Computed values

BaGa3Ge15In5Sr3 (R3) | r2SCAN+rVV10 | formation energy -0.29 eV per atom
CuGaHg2MgTe5 (C2221) | r2SCAN+rVV10 | formation energy -0.38 eV per atom
AlBeO4Ti (Pnma) | r2SCAN+U | formation energy -3.22 eV per atom
ordered ZrAs0.5P0.5 (P63/mmc) | r²SCAN | formation energy -1.50 eV per atom
ZnGeF6 (zinc hexafluorogermanate) (Fm-3m) | r²SCAN | formation energy -2.62 eV per atom
Tl4OsO5 (I4) | rev-vdW-DF2 | formation energy -0.85 eV per atom
BLi2 (Cmcm) | rev-vdW-DF2 | formation energy -0.06 eV per atom
F6K2Os (P-3m1) | r2SCAN+rVV10 | formation energy -2.54 eV per atom
Pr2GaAl2Ge (Pmm2) | r²SCAN | formation energy -0.70 eV per atom
Ga2LiNb (P4/mmm) | GGA-PBEsol | formation energy -0.33 eV per atom
Ge2Te3Tl (Imm2) | r²SCAN | formation energy -0.08 eV per atom
BSeZr2 (R-3m) | r²SCAN | formation energy -1.20 eV per atom